Calculated properties

When Ti5HfCN5 (space group No. 8) (-1% uniaxial deformation along [100]) is calculated with PBE, the mean density of states in a window of roughly ±0.4 eV centred on E_F is 0.364 states/eV per atom, the total energy per atom referenced to zero strain is 1.622 meV per atom and the uniaxial stress (+ tensile, − compressive) is -5.004 GPa.

We ran revPBE on RuCo (space group P3m1) (-2% biaxial strain in the (0001) plane) and found that its magnetic moment per atom is 0.5 Bohr magnetons per atom.

When RuFeS4 (space group No. 10) is calculated with PBE, the computed E_g^dir is 1.124 eV.

When nickel tungstate (NiWO4) (space group No. 13) ((001)-plane biaxial strain: -1.5%) is calculated with PBE, the magnetic moment per atom is 0.3 Bohr magnetons per atom.

We ran PBEsol on ordered PbS0.5Se0.5 (space group No. 156) and found that its orientationally averaged effective hole mass (harmonic average) is 0.259 m_0, its elastic constant C11 is 55.27 GPa, its elastic constant C12 is 57.37 GPa, its elastic constant C13 is 10.19 GPa and its elastic constant C33 is 72.49 GPa.

We ran PET-MAD-S 1.6 (machine-learned potential) on ordered W0.6Mo0.4N (space group No. 187) (uniaxial [11-20] strain of +1.6%, laterally clamped) and found that its total energy per atom referenced to zero strain is 3.716 meV per atom and its uniaxial stress (+ tensile, − compressive) is 7.334 GPa.

We ran PBEsol on hexagonal Ti3Sn and found that its mean atomic volume is 17 Å³/atom.

When PbCdSeTe (space group No. 38) (external pressure of 8 GPa) is calculated with PBE, the mean density of states in a window of roughly ±0.2 eV centred on E_F is 0.133 states/eV per atom.